Calculated properties

We ran RPBE//rev-vdW-DF2 on NHN* → N2* + H* on Mo(321) (remark: not checked against measurements) and found that its energy of reaction with all species adsorbed separately is -0.96 eV.

When CCCCC* → CCC* + C2* on Al/Rh-terminated RhAl(110) is calculated with rev-vdW-DF2 (remark: not checked against measurements), the energy of reaction with all species adsorbed separately is 0.37 eV.

We ran optB88-vdW//rev-vdW-DF2 on the CH2CHCH2* + O* → CH2CCH2* + OH* step on the (211) surface of Ir (remark: not checked against measurements) and found that its energy of reaction with all species adsorbed separately is 0.46 eV.

When the reaction O-H* + MoO2Cl2 → O-MoO2Cl* + HCl at a full inhibitor layer of acetic acid (bound by AcOH + OH* → C2H3O2* + H2O; 3.9 per nm²), less one molecule per cell, on a-Ta2O5 slab with 4.7 surface OH per nm² (A = 1.27 nm² per cell) is calculated with optB88-vdW//r2SCAN+rVV10 (remark: not checked against measurements; one patch of a glass that a learned potential made; other bonds change too; the slab has a lower form), the reaction energy to the adsorbed products, relative to the separated reactants is -1.00 eV and the E(separated products) − E(separated reactants) is -0.63 eV.

We ran r2SCAN+rVV10 on the reaction O-H* + Ru(EtCp)2 → O-Ru(EtCp)* + EtCpH (Ru(EtCp)2 = bis(ethylcyclopentadienyl)ruthenium) at a full inhibitor layer of butanethiol (bound by BuSH + OH* → C4H9S* + H2O; 3.3 per nm²) on a-HfO2 slab with 6.7 surface OH per nm² (A = 1.19 nm² per cell) (remark: not checked against measurements; one patch of a glass that a learned potential made; the separated products may be too high) and found that its E(separated products) − E(separated reactants) is 1.05 eV.

We ran optB88-vdW//rev-vdW-DF2 on the surface reaction CH3CHCH* → CH3CCH* + H* on the Al-terminated γ-TiAl(110) surface (remark: not checked against measurements) and found that its energy of reaction with all species adsorbed separately is -0.62 eV.

We ran rev-vdW-DF2//r2SCAN+rVV10 on the reaction Cl* + H* → HCl(g) (recombinative desorption) with one atom from each of two neighbouring top atoms that aren't dimerised (SiH-Cl and SiH-H) on hydrogen-passivated (2×1) reconstruction of the silicon (001) surface, outside the reaction site (A = 2.36 nm² per surface cell) (remark: not checked against measurements) and found that its energy change of reaction, final state = separated products is 0.89 eV, its ΔE_rxn (adsorbed products, before desorption) is 0.77 eV and its desorption energy of the gas-phase product is 0.12 eV.

When the reaction Si-N + NH3 → Si-NH2 + H-N of one molecule with one Si-N bond in non-crystalline Si4O5N2 (at one 1.84 Å bond picked for a low transition state and for a low product, with the attacked Si bonded to 3 O and 1 N, and the leaving N to 3 Si at angles of 110° and 142° to the bond) is calculated with r2SCAN+rVV10 (remark: this method missed its lab check on reaction energies; a learned potential made the glass; the molecule falls apart with no barrier), the reaction energy relative to the gas-phase molecule and the pristine glass (negative = exothermic) is -1.88 eV.

We ran optB88-vdW//r2SCAN+rVV10 on the reaction Ru(cymene)(chd) → Ru(chd)* + cymene* (Ru(cymene)(chd) = (1,3-cyclohexadiene)(p-cymene)ruthenium) on bare C54-phase TiSi2(001) (A = 1.57 nm² per cell) (remark: not checked against measurements; other bonds change too; the slab has a lower form) and found that its ΔE, separated reactants → adsorbed products, annealed surface is -3.55 eV.

We ran r2SCAN+rVV10 on the reaction O-H* + Hf(NMe2)4 → O-Hf(NMe2)3* + HNMe2 (Hf(NMe2)4 = tetrakis(dimethylamido)hafnium) at a full inhibitor layer of butylphosphonic acid (bound by BuPO3H2 + OH* → PC4H10O3* + H2O; 3.4 per nm²), less one molecule per cell, on amorphous SiO2 with 4.1 OH per nm² (1.45 nm² cell) (remark: not checked against measurements; one patch of a glass that a learned potential made; the separated products may be too high; the slab has a lower form) and found that its E(separated products) − E(separated reactants) is -1.01 eV.

When the reaction Mo(CO)6 → Mo(CO)5* + CO at a full inhibitor layer of butylamine (bound by BuNH2 + OH* → C4H10N* + H2O; 3.6 per nm²) on a-Al2O3 slab with 7.2 surface OH per nm² (A = 1.11 nm² per cell) is calculated with rev-vdW-DF2//r2SCAN+rVV10 (remark: not checked against measurements; one patch of a glass that a learned potential made; the separated products may be too high; the slab has a lower form), the E(separated products) − E(separated reactants) is 0.94 eV.

When the reaction Ga(CH3)3(g) → Ga(CH3)2* + CH3* (dissociative adsorption; Ga(CH3)2 goes to the P atom and CH3 to the Ga atom) at two bonded surface atoms (bare Ga and bare P) on unpassivated clean In0.5Ga0.5P(110) surface (A = 1.36 nm² per surface cell) is calculated with ωB97M-V//r2SCAN+rVV10 (remark: not checked against measurements; one random arrangement of the alloy), the energy of reaction, from isolated reactants to product is -1.46 eV.

We ran r2SCAN+rVV10//rev-vdW-DF2 on the reaction Ru(acac)(CO)2* → Ru(acac)(CO)* + CO* on Ru/Si-terminated CsCl-type RuSi(110) (acac: acetylacetonate) (remark: this method puts whole depositions too far uphill) and found that its energy of reaction with all species adsorbed separately is -0.13 eV.

When the reaction SiH2OC(CH3)(CHC(CH3)(O))* → acac* + SiH2* on Sc/Si-terminated ScSi(010) (axes c < a < b) (acac: acetylacetonate) is calculated with r2SCAN+rVV10//rev-vdW-DF2 (remark: not checked against measurements; the program warned about an electronic state), the energy of reaction with all species adsorbed separately is -0.54 eV.

When the reaction RhCl2* → RhCl* + Cl* on Rh(111) precovered with 9.9 O per nm² (1.01 nm² cell) is calculated with RPBE//rev-vdW-DF2 (remark: this method puts whole depositions too far uphill; the layer rearranges into a higher form than its reference, and a lower one may exist; the search may have missed a lower arrangement of the layer), the energy of reaction with all species adsorbed separately is 0.38 eV.

When the reaction CoCp2 → Co(C5H5)* + C5H5* (CoCp2 = bis(cyclopentadienyl)cobalt) at a full inhibitor layer of acetylacetone (enol) (bound by Hacac → C5H7O2* + ½ H2; 2.7 per nm²) on Cu (111), bare (A = 1.48 nm² per cell) is calculated with r2SCAN+rVV10 (remark: not checked against measurements; the inhibitors move aside, over an unknown barrier), the reaction energy to the adsorbed products, relative to the separated reactants is -0.65 eV.

We ran rev-vdW-DF2 on CH3CH2OH* → CH2CH2OH* + H* on Ni(111) (remark: not checked against measurements) and found that its energy of reaction with all species adsorbed separately is 0.13 eV.

When the splitting of adsorbed HF into fluorine and hydrogen adatoms on the nickel-terminated (100) face of delta-phase Ni2Si (axes chosen so that b < a < c) is calculated with rev-vdW-DF2 (remark: not checked against measurements), the energy of reaction with all species adsorbed separately is -0.80 eV.

When the reaction CH3CH* → CH2CH* + H* on Al/Ir-terminated IrAl(110) is calculated with rev-vdW-DF2 (remark: not checked against measurements), the energy of reaction with all species adsorbed separately is -0.47 eV.

When the reaction N-H* + Hf(MeCp)2Me(OMe) → N-Hf(MeCp)2(OMe)* + CH4 (Hf(MeCp)2Me(OMe) = methoxo(methyl)bis(methylcyclopentadienyl)hafnium) on AlN(0001) fully covered by NH2 and NH3 in a 3:1 ratio, one per top Al site (A = 1.00 nm² per cell) is calculated with r2SCAN+rVV10 (remark: not checked against measurements; the polar slab has an unscreened field), the reaction energy to the adsorbed products, relative to the separated reactants is -0.12 eV, the E(separated products) − E(separated reactants) is 0.13 eV, the ΔE, separated reactants → separated products, annealed surface is 0.00 eV and the E_des of the gaseous product is 0.25 eV.

When the surface reaction cyclo[CH(O)CHCHCHCHCH](ads) → C6H6(ads) + O(ads) on Ru(10-11) is calculated with RPBE//rev-vdW-DF2 (remark: not checked against measurements), the energy of reaction with all species adsorbed separately is -1.16 eV.

When CCHCHCHCC* → CHCHCHCC* + C* on the Mo/N-terminated β-Mo2N(001) surface is calculated with r2SCAN+rVV10//rev-vdW-DF2 (remark: not checked against measurements), the energy of reaction with all species adsorbed separately is -0.79 eV.

We ran r2SCAN+rVV10//rev-vdW-DF2 on the reaction SiF2CH3* → CH3* + SiF2* on W(110) (remark: not checked against measurements) and found that its energy of reaction with all species adsorbed separately is -0.33 eV.

We ran r2SCAN+rVV10//rev-vdW-DF2 on the reaction Al(N(CH3)2)3Cl* → Al(N(CH3)2)2Cl* + N(CH3)2* on Al-terminated θ-CuAl2(001) (remark: this method puts whole depositions too far uphill) and found that its energy of reaction with all species adsorbed separately is -0.27 eV.

When the reaction Al-O + H2O → Al-OH + H-O of one molecule with one Al-O bond in non-crystalline Zr2Al2O7 (at a representative 2.08 Å Al–O bond, attacked Al coordinated by 5 O, leaving O by 2 Al and 2 Zr at 91°, 94° and 109° to the bond) is calculated with r2SCAN+rVV10 (remark: this method missed its lab check on reaction energies; a learned potential made the glass; other bonds change too; the search is unsure in glasses with a metal), the reaction energy relative to the gas-phase molecule and the pristine glass (negative = exothermic) is 0.60 eV.

We ran optB88-vdW//rev-vdW-DF2 on the reaction MoOBr2* → MoOBr* + Br* on Si-terminated Mo3Si(110) (remark: this method puts whole depositions too far uphill) and found that its energy of reaction with all species adsorbed separately is 0.11 eV.

When the reaction HfCl4 → HfCl3* + Cl* on Pt (111), bare (A = 1.07 nm² per cell) is calculated with RPBE//r2SCAN+rVV10 (remark: not checked against measurements; its electronic state is in doubt), the reaction energy to the adsorbed products, relative to the separated reactants is 0.31 eV.

We ran rev-vdW-DF2 on r2SCAN+rVV10 geometries on the reaction Si-N + NH3 → Si-NH2 + H-N of one molecule with one Si-N bond in hydrogenated amorphous silicon carbonitride (a-SiCN:H, 39 at.% H, Si36N22C28H54 cell) (mean value for 3 representative bonds) (remark: the same calculation in r2SCAN+rVV10 missed its lab check on reaction energies; the glass is a bond-switching model; at some sites the attacked bond doesn't fully break) and found that its reaction energy relative to the gas-phase molecule and the pristine glass (negative = exothermic) is 1.12 eV.

When the reaction N-H* + SiH(NMe2)3 → N-Si(NMe2)3* + H2 (SiH(NMe2)3 = tris(dimethylamino)silane) on a-Si3N4 surface bearing 4.3 NH2 groups and 4.3 NH groups per nm² (A = 1.16 nm² per cell) is calculated with optB88-vdW//r2SCAN+rVV10 (remark: not checked against measurements; its edge-sharing tetrahedra may be unusually reactive; one patch of a glass that a learned potential made; the slab has a lower form), the reaction energy to the adsorbed products, relative to the separated reactants is -1.30 eV and the E(separated products) − E(separated reactants) is -1.30 eV.

We ran rev-vdW-DF2 on the reaction SiHI* → SiI* + H* on Si-terminated MnP-type RhSi(011) (axes b < a < c) (remark: not checked against measurements) and found that its energy of reaction with all species adsorbed separately is 0.15 eV.

We ran r2SCAN+rVV10//rev-vdW-DF2 on Al(N(CH3)2)I_ads → Al(N(CH3)2)_ads + I_ads on Al3Ta(110) (Al termination) (remark: this method puts whole depositions too far uphill) and found that its energy of reaction with all species adsorbed separately is 0.79 eV.

We ran r2SCAN+rVV10//rev-vdW-DF2 on the reaction Ta((CH3)3CN)(N(CH3)2)* → Ta(N(CH3)2)* + (CH3)3CN* on N-terminated ε-TaN(10-11) (remark: this method puts whole depositions too far uphill) and found that its energy of reaction with all species adsorbed separately is 0.26 eV.